Calculated properties

At the HSE06 hybrid DFT level, an O vacancy with added H near the interface of amorphous La2O3 on amorphous SiO2 (6.0 Å into the amorphous SiO2 from interface 1) (remark: one site in one model; the passivant doesn't stay bonded at the defect; includes a wider rearrangement of the stack; its depth differs with its charge; not checked against measurements) shows a binding energy (positive if bound) relative to interstitial H 3.5 Å into the amorphous SiO2 (Fermi level at the VBM of amorphous La2O3) of 2.02 eV.